At the transition-state theory on r²SCAN+rVV10 level, one Ne atom in Al2O3 with an amorphous structure (bottleneck site of one supercell, within a ring formed by 5 Al and 5 O atoms, centred 1.82 Å from the closest atom of the undistorted network, shortest contact Ne···Al = 2.01 Å) (remark: not checked against measurements; a learned potential made the glass; uncertain by an order of magnitude or more; a real film may be far more permeable) shows a log10 permeability coefficient (mol m⁻¹ s⁻¹ Pa⁻¹) for that cell at 25 °C, dilute gas of -58.2, a log10 permeability coefficient (mol m⁻¹ s⁻¹ Pa⁻¹) for that cell at 200 °C, dilute gas of -41.9 and a log10 permeability coefficient (mol m⁻¹ s⁻¹ Pa⁻¹) for that cell at 400 °C, dilute gas of -33.7.

At the ωB97M-V/C-PCM//B3LYP-D4 level, Sn–O bond cleavage in Sn(OH)2F-OSn(OH)3 (a cluster model of SnO2) by F⁻ in aqueous solution (explicit solvation by 3 further H2O, 1 mol dm⁻³ etchant, mechanism in which the metal first coordinates the new ligand) (remark: this method missed its lab check; the metal has fewer neighbors than in many solids, so may react far more easily than its film; the metal may hold too few waters; ωB97M-V's barriers on metals are below measured ones; forms with a further bridge, which can be much lower, were left out) shows an activation free energy at 25 °C (largest rise from the reactants or any earlier minimum) of 52.0 kJ mol⁻¹ and a decadic logarithm of the Eyring–Polanyi rate per bond in s⁻¹ at 25 °C with etchant at 1 mol dm⁻³ of 3.7.

At the r²SCAN+rVV10 level, a 5-atom Al cluster on Ru(0001), with a full layer of H in fcc hollows (most stable isomer lying flat on the surface) shows a d_min(Al-Al) in the cluster of 2.63 Å, a shortest distance to a surface H atom of 2.02 Å, a net Hirshfeld spin moment of the cluster of 0.0 Bohr magnetons and a cluster/support interaction energy with the isolated cluster kept at its adsorbed geometry (positive for attraction) of 8.64 eV.

According to r²SCAN+rVV10, tetragonal (P42/nmc) ZrO2 with Al on 6.25% of the cation sites and F on 3.12% of the anion sites (stress-free, one quasi-random Zr30Al2O62F2 cell) has an average QTAIM atomic charge of Al of 2.60 e, an average QTAIM atomic charge of Zr of 2.69 e, an average QTAIM atomic charge of O of -1.36 e and an average QTAIM atomic charge of F of -0.84 e.

According to a collision-limit estimate on PBE0-D3(BJ), the gas-phase reaction NbBr2 → NbBr + Br (remark: not checked against measurements) has an upper limit of log10 k∞ (k∞ in s⁻¹) at 200 °C of -30.1, an upper limit of log10 k∞ (k∞ in s⁻¹) at 300 °C of -22.1 and an upper limit of log10 k∞ (k∞ in s⁻¹) at 400 °C of -16.4.

According to LAK on r²SCAN geometries, an O atom (bonded to 3 In; 2.73 Å from the defect) at interstitial H (charge -1; as H on metal; nearest metals In at 1.9 Å, In at 2.0 Å, In at 2.9 Å, In at 3.1 Å and In at 3.1 Å) in glassy In2O3 (remark: such values missed their lab check; a learned potential made the glass; usually not the lowest form at this charge) has a C_Q(¹⁷O) of 3.07 MHz.

At the r²SCAN+rVV10 on rev-vdW-DF2 geometries level, an ordered monolayer of the phosphonic acid C10H6F17O3P (R-PO(OH)2 → RPO3* + H2, R = 1H,1H,2H,2H-perfluorodecyl) on bare Mo(110) (2.38 molecules per nm², 1 per cell) (remark: not checked against measurements) shows a SAM formation energy per molecule vs the unfunctionalized surface and gas-phase precursor (negative if exothermic) of -4.20 eV and a φ (uncoated substrate) of 4.76 eV.

According to PBEsol + Boltzmann transport with a constant mean free path, NiAs-type niobium monosulfide (r2SCAN-relaxed structure) (remark: the same calculation in r2SCAN missed its lab check; the lattice has imaginary phonons at 295 K in one or more functionals) has an apparent carrier concentration from the magnitude of the mean Hall coefficient at 295 K of 5.01 ×10²² cm⁻³ and a Hall mobility at 295 K normalized to a 1 nm mean free path of 1.57 cm²/Vs.